According to r²SCAN, H in an interstitial site of the Σ3 (112)[1-10] symmetrical tilt boundary in CsCl-structured RhAl (Γ = 1/0.87 atoms/nm²) (remark: not checked against measurements) has a segregation energy from an interstitial site in bulk RhAl (negative if bound) (most stable site) of -1.02 eV.